formula, symmetry, case, theory, remark, result
amorphous phase of In-Ga-Zn-O with 1:2:1 cation stoichiometry, -, "O atom (bonded to 1 In, 1 Ga and 1 Zn at 1.85 to 2.06 Å), defect-free, quenched sample 8", HSE06 on r²SCAN geometries, such values missed their lab check; a learned potential made the glass, electric quadrupole coupling constant C_Q of the O-17 nucleus 4.71 MHz
HfZrO4, Pc, "Cr on Hf's site, polar orthorhombic phase, Hf and Zr in alternate (001) planes, charge -2, spin 2, about C1 symmetry, nucleus: Cr with 5 O at 2.05 to 2.28 Å, part of the defect and with the most spin", HSE06 hybrid DFT, "transition-metal guests' couplings missed their lab check; the orbital term is left out, and may be large", A_iso(⁵³Cr) 26.0 MHz; axial part (A∥ − A_iso)/2 of the ⁵³Cr hyperfine tensor -6.17 MHz
reaction H2O2* → 2 OH* on Rh(111) precovered with 1.9 (EtCp) per nm², -, 1.57 nm² cell, optB88-vdW//rev-vdW-DF2, the same calculation in rev-vdW-DF2 missed its lab check on clean surfaces' barriers; any barrier to entering the layer is left out; the top lies below the separated reactants or products, transition-state energy relative to the gas-phase reactant -0.75 eV
bare AlN(10-10), -, "surface Al atom (bonded to 3 N, and to C of the adsorbate; 0.1 Å above the adsorbate-free surface's top heavy atom) beside reacted AlEt3 (split into C4H10Al (on Al and N) and C2H5 (on Al)), coverage 1.08 per nm²", r²SCAN on r²SCAN+rVV10 geometries, other products may be lower, Bader effective charge of aluminum in the ground state 2.36 e; q_Bader(Al) with the core hole (hole charge included) 2.53 e
diamond cubic silicon, -, "B–Se complex (B_Si–Se_Si), net spin 0 μB at charge +1 and 1 μB at charge 0", r2SCAN meta-GGA, such energies were too low in their lab check, "photon energy of vertical emission on electron capture at charge +1, if radiative 0.21 eV; E_opt (vertical), electron photoionization to the conduction band from charge 0 0.26 eV; photon energy of vertical emission on hole capture at charge 0, if radiative 0.51 eV; vertical absorption energy for exciting a valence band electron to the defect at charge +1 0.56 eV"
wurtzite Al0.75Sc0.25N with Ca on 4.17% of the cation sites and Hf on 4.17% of the cation sites, -, "stress-free, one quasi-random Al32Sc12Hf2Ca2N48 cell, lowest unconstrained path found for polarization reversal in 48 formula units", r²SCAN+rVV10, not checked against measurements, energy barrier for polarization reversal 66.6 meV per formula unit
"gallium zinc oxide (amorphous, 1 Ga per 5 Zn)", -, "Zn atom (bonded to 4 O; to 5 O without the defect; 1.95 Å from the defect) at an O vacancy (charge 0; the missing O was bonded to 1 Ga and 3 Zn; nearest metals Ga at 1.4 Å, Zn at 1.7 Å, Zn at 2.0 Å, Zn at 2.3 Å and Zn at 3.4 Å)", LAK on r²SCAN geometries, such values missed their lab check; a learned potential made the glass, ⁶⁷Zn quadrupolar coupling constant C_Q -32.0 MHz
reaction H2* + I* → HI* + H* on Si-terminated ZrSi2(021) (axes c < a < b), -, -, rev-vdW-DF2, not checked against measurements, "surface reaction energy ΔE, each adsorbate in its own cell 0.99 eV"
Au (gold), #225, "unsupported (111) film with a thickness of 0.71 nm, made, 3 atomic layers, with 6.8 H atoms/nm² adsorbed in an ordered layer on the top face, 300 K, current along [10-1]", PBEsol on rescaled r²SCAN geometries, not checked against measurements, ballistic conductance per unit width for a Fermi level shift of -0.2 eV 6.39 G₀/nm; ballistic conductance per unit width for a Fermi level shift of -0.1 eV 6.80 G₀/nm; ballistic conductance per unit width for a Fermi level shift of +0.1 eV 6.08 G₀/nm; ballistic conductance per unit width for a Fermi level shift of +0.2 eV 6.08 G₀/nm
SiCl3–H bond-breaking step SiHCl3* → SiCl3* + H* on Si-terminated NbSi2(10-12) with 3.9 CH3O nm⁻² preadsorbed, -, 1.53 nm² cell, rev-vdW-DF2, the saddle is mainly another motion than the bond's breaking, "stretched Si-H bond length in the TS geometry (bond breaking) 1.53 Å; rigid-slab imaginary frequency at the first-order saddle point, given as a positive number 96 cm-1; net QTAIM charge on the adsorbate in the transition state -0.21 e; ΔZPE‡ (forward) -0.04 eV"
4H-silicon carbide, #186, "F substitutional on C paired with a vanadium substitutional on Si, 4H polytype, charge +1, spin 3/2, on the hexagonal site of C and the quasi-cubic site of Si, about C1 symmetry, nucleus: Si with 4 C at 1.85 to 1.89 Å, 3.08 Å from the atom with the most spin", HSE06 hybrid DFT, this charge is never the stable one; a state with opposed spins is lower; the ground state is unsure, spin-up minus spin-down electron count in the atom's Voronoi cell 0.019 electrons; s-projected spin magnetization within the atom's PAW sphere 0.006 electrons; Np↑ − Np↓ in the atom's PAW sphere 0.007 electrons; integrated d spin density inside the atomic PAW sphere 0.001 electrons
"gallium zinc oxide (amorphous, 1 Ga per 2 Zn)", -, "O atom (bonded to 2 Ga and 1 Zn; 3.10 Å from the defect) at an O vacancy with one H 3.9 Å away (charge -1; as H on metal; the missing O was bonded to 4 Zn; the metals nearest to the vacant site are Zn at 1.6 Å, Zn at 1.8 Å, Zn at 1.9 Å, Zn at 2.1 Å and Zn at 2.9 Å)", r2SCAN meta-GGA, "not checked against measurements; a learned potential made the glass; it may ionize in a larger cell; metals trap two of the electrons, and in HSE06 such forms are almost never as stable as charge +1; without the cell's charged background, about 0.2 eV higher per unit of positive charge; with the core hole its sign may differ", initial-state O 1s core-level binding energy shift relative to the O average in the defect-free film -0.43 eV; defect-induced initial-state shift in the O 1s binding energy of the same atom 0.00 eV
Ru(0001) covered by a quarter monolayer of hcp-hollow O in a (2×2) structure, -, "band of the rock of CH3 bonded to C (mixed with the wag of CH2 bonded to C and Zn; the 2nd highest in wavenumber of 4 such; 2 modes per cell) at the reacting site after the step ZnEt2 → ZnEt* + Et*, 1.0 nm² cell", GGA-PBEsol, not checked against measurements; the product may have lower forms, absolute IR intensity A per cell (E-field perpendicular to the surface) 29 km/mol
noncrystalline SiO2 with a mixed termination of Me3SiO (2.1 per nm²) and OH (2.1 per nm²), -, "etch step (*O)3Si(OSi(CH3)3) + H2O(g) → (*O)3Si(OH) + Si(CH3)3(OH)(g) (H2O replacing OSi(CH3)3), at the Si that starts bonded to O at 1.59, O at 1.61, O at 1.65 and O at 1.65 Å, whose 1.59 Å bond breaks, 1.45 nm² cell", RPBE//r²SCAN+rVV10, r2SCAN+rVV10 missed its lab check on barriers; one patch of a glass that a learned potential made; one site of one small amorphous model, "activation energy Ea with respect to the adsorbed reactant state 1.18 eV; TS energy relative to isolated reactants 1.33 eV; Ea,rev (from adsorbed products) 1.39 eV; largest forward energy span between any two states of the reaction profile, including desorption 1.33 eV"
monoclinic gallium oxide, -, "Li–vacancy complex (Li_Ga–V_O), on the Ga site with 4 O neighbours at a mean 1.84 Å and the O site with 3 Ga neighbours at a mean 1.91 Å, net spin 2 μB at charge +2 and 1 μB at charge +1", HISS, "such barriers missed their lab check, and real ones can be far lower", Marcus barrier for electron capture in charge state +2 1.27 eV
the reactant complex of the gas-phase ligand exchange WH(O)F3 + AlH3 → WH2(O)F2 + AlH2F, -, singlet, PW6B95-D3(BJ)//ωB97X-D3(BJ), not checked against measurements, enthalpy relative to the separated reactants at 298 K -109.6 kJ mol⁻¹